## rutile SnO2 in P42/mnm, F on O's site next to interstitial H
HSE06 hybrid DFT results
pairing energy (> 0 is attractive) for (F_{O}–H_{i})^{+2} from F_{O}^{+1} + H_{i}^{+1}: -0.33 eV

## cubic Ge2 In2 O7 in No. 227, O_{i}
HSE06 hybrid DFT results
ε(+2/0) − Ev: 1.03 eV
Ec − ε(+2/0): 2.06 eV

## MgCd2ZnSe4 in I-4, F on Se's site, in the growth that favours it most
r²SCAN+rVV10 with HSE06 band edges results
midgap formation energy: 1.63 eV

## orthorhombic Ba2 Ga1 In1 O5 in No. 74, K_{Ba}, in the growth limit that most favours this defect
r²SCAN with HSE06 band edges results
remark: further charges may be stable
midgap formation energy: 0.29 eV

## Pt3Si in C2/m, (110) surface, ending in Pt over Pt2Si
r2SCAN meta-GGA results
outward displacement of the outermost Pt atoms relative to the slab centre: -0.18 angstrom

## Zr6Rh2N in C2/m, (20-1) surface, ending in Zr over ZrRh
r2SCAN meta-GGA results
isotropic surface stress f (tensile positive): 2.3 N/m

## Mg4TeSe3 in R3m, Te vacancy
r²SCAN+rVV10 with HSE06 band edges results
unpaired-electron count n_unp at a net charge of +2: 0.00
unpaired-electron count n_unp at a net charge of +1: 1
unpaired-electron count n_unp at a net charge of 0: 0.00

## tetragonal La1 O1 Sb1 Zn1 in No. 129, La_{Zn}, in the growth limit that most favours this defect
r²SCAN with HSE06 band edges results
E_f(q = +1, EF = E_VBM): 2.58 eV
E_f(q = 0, EF = E_VBM): 3.16 eV
E_f(q = -1, EF = E_VBM): 3.90 eV